Q: What does PBE0-D3(BJ)//ωB97X-D3(BJ) give for gaseous SiMe(OEt)3 (name: triethoxy(methyl)silane) (remark: not checked against measurements)?
A: The vertical ionization energy is 9.42 eV and the adiabatic ionization energy is 8.99 eV.

Task: estimate the r2SCAN-D4//ωB97X-D3(BJ) result for the electron-attachment-induced fragmentation of vapor-phase ReO2(OH) into ReO(OH)⁻ and neutral O (remark: not checked against measurements).
Answer: thermochemical threshold energy at 0 K 5.61 eV

Q: What does DFT (PBEsol) give for the Zr_Al substitution at the CSL Σ9 (221)[1-10] symmetric tilt boundary in NiAl (CsCl structure) (1 solute atom per 0.74 nm²) (remark: not checked against measurements)?
A: The segregation energy from a substitutional site in bulk NiAl (negative if bound) (most stable site) is -1.03 eV.

Q: What does rev-vdW-DF2 give for the reaction Co(Me-amd)* + H* → Co* + HMe-amd* on Si-terminated CoSi2(111) (HMe-amd: N,N'-dimethylacetamidine, Me-amd: N,N'-dimethylacetamidinate) (remark: this method missed its lab check; only an estimate, as no saddle converged)?
A: The activation barrier from the separately adsorbed reactants is 1.03 eV.

Q: What does B3LYP-D4/C-PCM give for the transition state in the aqueous oxidation of the Si-Si bond of SiH2(SiH3)-SiH3 (a cluster model of silicon) by Cl2 (3 further explicit waters, etchant at 1 mol/L, one-step oxidation; at this point: Si-O forms, Si-Cl forms, Si-Si breaks, Cl-Cl breaks and 2 H transfers)?
A: The Si-Si distance (bond to the leaving group) is 2.527 Å, the magnitude of the imaginary frequency is 221 cm-1, the Si-O distance (forming bond) is 2.669 Å and the angle between the forming bond and the bond to the leaving group is 165 degrees.

Q: What does rev-vdW-DF2//r2SCAN+rVV10 give for MoOCl4 adsorbed on a full inhibitor layer of butanethiol (bound by BuSH → C4H9S* + ½ H2; 5.6 per nm²), less one molecule per cell, on pristine (100) surface of TiN (1.78 nm² periodic slab model) (remark: not checked against measurements; it binds more strongly between the inhibitors; the adsorbed precursor is ionized, so this holds only at about one per cell; the reference layer relaxed to a lower form)?
A: The molecular adsorption energy (negative if bound) is -1.08 eV.

Task: estimate the ωB97M-V//ωB97X-D3(BJ) result for dissociative electron attachment to gas-phase TiF2(NH2) producing TiF2⁻ and NH2 (remark: not checked against measurements).
Answer: thermochemical threshold energy at 0 K 3.00 eV

Q: What does PBEsol + defect scattering theory give for off-center N on Al's site in AlIr (Pm-3m) (remark: not checked against measurements)?
A: The residual resistivity in the dilute limit is 42.5 μΩ cm per at.%.

Task: estimate the ωB97M-V//r2SCAN+rVV10 result for the etch reaction InF3(s) + 2 HI(g) → InFI2(g) + 2 HF(g) of InF3 (bulk) (R-3c) (remark: only r2SCAN+rVV10 has a lab check's verdict).
Answer: overall reaction energy per atom removed 1.49 eV

Task: estimate the r2SCAN+rVV10 result for the reaction O-H* + HfCl4 → O-HfCl3* + HCl at a full inhibitor layer of acetic acid (bound by AcOH + OH* → C2H3O2* + H2O; 3.4 per nm²) on amorphous WO3 with 4.1 OH per nm² (a model of tungsten's native oxide) (1.46 nm² cell) (remark: not checked against measurements; from a constrained structure, not a true saddle; one patch of a glass that a learned potential made).
Answer: transition-state energy (relative to the separated reactants) 0.24 eV, activation barrier (from the adsorbed state) 1.68 eV and shift of the transition-state energy by the inhibitor (inhibited less uninhibited surface, each at its best site) 1.06 eV

Task: estimate the r2SCAN with HSE06 band edges result for Mo_i in tetragonal HfO2 (under the most favourable growth conditions for the dopant, Δμ_Mo = 0 eV relative to the elemental phase) (remark: a lower state may be missing; an unsure finite-size correction; not checked against measurements).
Answer: formation energy with Fermi level at valence band top (charge +4) -8.41 eV and formation energy with Fermi level at valence band top (charge +3) -5.73 eV

Q: What does PBEsol ΔSCF on r2SCAN+rVV10 geometries give for a C atom (bonded to 3 H and Al; one of 2 alike) of intact adsorbed AlMe2Cl on amorphous SiO2 with 4.1 Si-CH3 groups/nm² (surface coverage 0.69 nm⁻²) (remark: not checked against measurements; one small patch, and a learned potential made the glass)?
A: The core-level C 1s binding-energy shift (relative to C bonded to 3 H and Al in gaseous AlMe2Cl) is -2.09 eV.

Q: What does r2SCAN+rVV10 give for one Fe atom on free-standing monolayer 1H-MoS2 with O in place of both S atoms of one column (where it lands) (remark: this method missed its lab check)?
A: The distance from the sheet's mid-plane is 2.46 Å.

Q: What does r2SCAN+rVV10 give for the polar Pca2₁ phase of HfO2 with 6.25 cat.% La and 6.25 cat.% Ta (film orientation (001), -2% biaxial strain, Hf28La2Ta2O64 simulation cell, one quasi-random structure) (remark: not checked against measurements)?
A: The lattice constant a is 5.150 Å, the lattice constant b is 4.957 Å and the lattice constant c is 5.152 Å.

Q: What does harmonic transition-state theory on r2SCAN+rVV10//rev-vdW-DF2 give for the reaction AlClI3* → AlI3* + Cl* on Al-terminated θ-CuAl2(001) (remark: the same calculation in rev-vdW-DF2 missed its lab check on barriers; an adsorbate has partly split; no saddle was found on the path)?
A: The log10 of the forward rate constant in s⁻¹ (200 °C) is 11.7, the log10 of the forward rate constant in s⁻¹ (300 °C) is 12.2 and the log10 of the forward rate constant in s⁻¹ (400 °C) is 12.5.

Task: estimate the HSE06 ΔSCF on r2SCAN geometries result for a Ga atom (with a share of the trapped electrons; neighbours O at 1.85, 1.88 and 1.94 Å; nearest metal In at 2.69 Å; 3.0 Å from the defect) at interstitial H (charge -1; as a hydroxyl; nearest metals Ga at 2.4 Å, Zn at 2.7 Å, In at 2.7 Å, Ga at 2.9 Å and Ga at 3.0 Å) in amorphous InGaZnO4 (remark: not checked against measurements; a learned potential made the glass; metals trap two of the electrons, and in HSE06 such forms are almost never as stable as charge +1; includes a lasting rearrangement of the glass; without the cell's charged background, about 0.2 eV higher per unit of positive charge).
Answer: core-level Ga 2p binding-energy shift (relative to its element's mean in the defect-free film) -0.58 eV

Task: estimate the r2SCAN+rVV10 on r2SCAN geometries result for cleavage on the (01-12) plane of Be (P63/mmc) (split where the atomic layer spacing is 0.44 Å) (remark: not checked against measurements).
Answer: relaxed work of separation (both faces together, in the 1×1 cell) 4.98 J/m², rigid work of separation (both faces together, unrelaxed) 5.19 J/m² and peak traction (in rigid separation, estimated at r2SCAN's peak opening) 40.7 GPa

Q: What does ωB97M-V without VV10//ωB97X-D3(BJ) give for gaseous RuCp(dmpd) (name: (cyclopentadienyl)(2,4-dimethylpentadienyl)ruthenium) (remark: not checked against measurements)?
A: The mean static electronic polarizability is 24.3 Å³.

Task: estimate the unimolecular rate theory on CCSD(T)//PBE0-D3(BJ) result for gaseous CH2CHCHCO (10 Pa in 100 Pa of N2) (remark: the same calculation in ωB97M-V missed its lab check on main-group rates; faster routes may be missing; the fastest channel needs a change of spin, so may be far slower; a large T1 diagnostic; a species has a lower, rearranged form).
Answer: log10 of an upper bound on the total one-step unimolecular decomposition rate in s⁻¹ (100 °C) -19.0, log10 of an upper bound on the total one-step unimolecular decomposition rate in s⁻¹ (200 °C) -11.4, log10 of an upper bound on the total one-step unimolecular decomposition rate in s⁻¹ (300 °C) -6.7, log10 of an upper bound on the total one-step unimolecular decomposition rate in s⁻¹ (400 °C) -3.5 and temperature at which an upper bound on the total one-step unimolecular decomposition rate reaches 0.01 s⁻¹ 465 °C

Q: What does scalar-relativistic Hartree-Fock give for a pair of neutral Ir and Pt atoms in vacuum (lowest-lying state found, measured from the free-atom dissociation limit) (remark: not checked against measurements; lacks spin-orbit coupling, which matters here)?
A: The interaction energy (1.1 Å apart) is 196.6 eV, the interaction energy (1.2 Å apart) is 122.4 eV, the interaction energy (1.3 Å apart) is 77.42 eV, the interaction energy (1.4 Å apart) is 49.45 eV, the interaction energy (1.5 Å apart) is 31.13 eV and the interaction energy (1.6 Å apart) is 19.40 eV.

Q: What does PBE0-D3(BJ)//ωB97X-D3(BJ) give for the gas-phase conversion of TaBr5 to TaBr4Cl via protonolysis by HCl with release of HBr (remark: the same calculation in ωB97M-V missed its lab check on transition metals' reaction enthalpies)?
A: The reaction enthalpy at 298 K is -1.4 kJ/mol.

Task: estimate the r2SCAN+rVV10 result for a free-standing ZrO2 slab (parent phase: polar orthorhombic Pca21, orientation: (101), cation layers: 8) (polarization along c, NH3 adsorbed on both sides, 1 per side per 37 Å² surface cell) (remark: the same calculation in HSE06 missed its lab check; it may have no barrier to the lower form; sensitive to the arrangement of H; only metastable; the k-mesh can miss a band edge).
Answer: ionisation energy (from the bulk band edge, polarization's positive face) 6.11 eV and ionisation energy (from the bulk band edge, polarization's negative face) 7.38 eV

Q: What does transition-state theory on rev-vdW-DF2 with r2SCAN+rVV10's prefactor give for Ti_1 on clean AlN(10-10) (remark: the same calculation in r2SCAN+rVV10 missed its lab check on barriers; the adatom is metastable, as it's lower once it enters or rearranges the surface; assumes that the spin changes freely along the path)?
A: The rate per path of hopping in the second easiest direction (25 °C) is 1e-31 s⁻¹, the rate per path of hopping in the second easiest direction (100 °C) is 8.2e-23 s⁻¹, the rate per path of hopping in the second easiest direction (250 °C) is 1.1e-12 s⁻¹ and the rate per path of hopping in the second easiest direction (400 °C) is 4.9e-07 s⁻¹.

Task: estimate the RPBE result for a single Si vacancy at the Si-terminated (021) surface of C49 HfSi2 (ideal bulk-truncated surface) (remark: not checked against measurements; another, rearranged cut of this plane is lower; this ideal face wouldn't be stable in equilibrium).
Answer: effective formation energy (against the bulk, stoichiometric crystal at 300 °C) 0.51 eV

Q: What does r2SCAN+rVV10 give for the reaction RuCp2 → C10H9Ru* + H* (by C-H scission; RuCp2 = bis(cyclopentadienyl)ruthenium) at a full inhibitor layer of ethanol (bound by EtOH → C2H5O* + ½ H2; 4.7 per nm²), less one molecule per cell, on clean Cu(111) (1.48 nm² periodic slab model) (remark: an unconfirmed saddle; the inhibitors move aside, over an unknown barrier)?
A: The Bader charge of the reacting C atom at the transition state is -0.32 e and the Bader charge of the reacting H atom at the transition state is -0.04 e.

Q: What does scalar-relativistic r2SCAN give for a pair of neutral As and Rh atoms in vacuum (lowest-lying state found, measured from the free-atom dissociation limit) (remark: not checked against measurements)?
A: The interaction energy (0.7 Å apart) is 683.9 eV, the interaction energy (0.8 Å apart) is 419.7 eV, the interaction energy (0.9 Å apart) is 263.3 eV, the interaction energy (1 Å apart) is 165.2 eV, the interaction energy (1.1 Å apart) is 102.0 eV and the interaction energy (1.2 Å apart) is 61.94 eV.

Task: estimate the PBEsol ΔSCF on r2SCAN+rVV10 geometries result for a C atom (bonded to 2 C and N; one of 2 alike) of intact adsorbed benzotriazole on bare (010) surface of NiSi (space group Pnma, b < a and b < c) (surface coverage 0.89 nm⁻²) (remark: not checked against measurements; the thin slab distorts; the surface is metastable, as it has a lower form).
Answer: core-level C 1s binding-energy shift (relative to C bonded to N and 2 C in gaseous benzotriazole, 1.38, 1.40 and 1.41 Å from its heavy neighbours, after adding the adsorbate-free surface's work function) -0.96 eV

Q: What does HSE06 ΔSCF on r2SCAN geometries give for a vacancy of O next to a vacancy of O in MgO (Fm-3m) (charge 0, atom: Mg with 4 O at 2.10 to 2.12 Å, 2.1 Å from the defect) (remark: such values missed their lab check, which had only other elements; the frozen core may make Mg's shifts 10 to 20% too large)?
A: The core-level Mg 2p binding-energy shift (relative to the perfect crystal) is -0.65 eV.

Q: What does HSE06-D3//r2SCAN+rVV10 give for hydroxylated α-Al2O3(0001) (15.3 bridging OH per nm²) with adsorbed HF (associative (non-dissociative) adsorption at 0.73 nm⁻²) (remark: not checked against measurements)?
A: The adsorption energy (negative if bound) is -0.89 eV.

Q: What does PBE0-D3(BJ) on r2SCAN+rVV10 geometries give for the reaction Ti-O + H2 → Ti-H + H-O of one molecule with one Ti-O bond in amorphous TiO2 (at one 1.92 Å bond picked as typical, with the attacked Ti bonded to 6 O, and the leaving O to 3 Ti at angles of 102° and 160° to the bond) (remark: not checked against measurements; a learned potential made the glass; the search is unsure in glasses with a metal)?
A: The energy of the molecule beside the bond before it reacts (relative to the free gas and the empty glass) is 0.37 eV.

Q: What does rev-vdW-DF2 give for SiN* decomposition to N* and Si* over the silicon-terminated (111) facet of C54 TiSi2?
A: The N-Si distance in the transition state (breaking bond) is 3.43 Å, the magnitude of the transition state's imaginary frequency (rigid slab) is 66 cm-1, the net Bader charge on the adsorbate in the transition state is -2.13 e and the zero-point correction to the forward barrier is -0.02 eV.

Task: estimate the r2SCAN-D4//ωB97X-D3(BJ) result for the gas-phase dissociative electron attachment e⁻ + PMe2(OSiMe3) → PMe(OSiMe3) + CH3⁻ (remark: not checked against measurements).
Answer: thermochemical threshold energy at 0 K 2.91 eV